Compound; Symmetry; System; Method; Remark; Result
ordered Ge0.5Si2.5N4; F-43m; at 4 GPa; DD-r2SCANH; -; theoretical bandgap 5.55 eV
spinel MgV2O4; Fd-3m; +1.6% uniaxial strain along [001], other dimensions held; r2SCAN meta-GGA; not the ground state; "mean nearest-neighbour (NN) spacing 1.987 angstrom; minimum distance from O to its nearest neighbors 1.972 angstrom; distance from oxygen to the furthest atom in its first coordination sphere 2.034 angstrom"